Crystal & Space group & Functional & Result \\
\hline
Au$_3$AcBa$_2$Si$_3$ & P$\bar{6}$m2 & r²SCAN+rVV10 & mean atomic volume 26.2 Å3/atom \\
Pb3O4 & Pbam & r²SCAN, averaged at 300 K & mean hole effective mass m$_h$* 0.578 m_e \\
VO$_2$F & Cc & LDA & theoretical density 3.70 g/cm³ \\
Sc3W2NiSi3 & Amm2 & PBE & theoretical VBM–CBM gap 0.00 eV \\